First-principles data

FeCr<sub>2</sub>Te<sub>4</sub> (#227)
functional: MACE-MPA-0 (machine-learned potential)
lowest optical phonon frequency at Γ (imaginary shown as negative): 61.44 cm-1

Fe<sub>2</sub>GeSi (#187), +3% biaxial strain in the (0001) plane, other dimensions held
functional: MACE-MPA-0 (machine-learned potential)
ΔE vs. the undeformed cell: 26.85 meV/atom
average in-plane stress (tensile positive): 9.581 GPa

WS<sub>3</sub> (tungsten trisulphide) (#191)
functional: WC
density of states within about 0.4 eV of the Fermi energy: 0.548 states/eV per atom

NaCrSe<sub>2</sub> (#166), +1.5% uniaxial strain along [1-100]
functional: PBEsol
largest local spin magnetic moment μ<sub>spin</sub>: 2.802 μB
ΔE vs. the undeformed cell: 1.153 meV/atom
uniaxial stress (tension positive): 1.342 GPa
experiment: unstrained NaCrSe2 (R-3m): ordered moment = 2.36 μB (for Cr, powder neutron diffraction)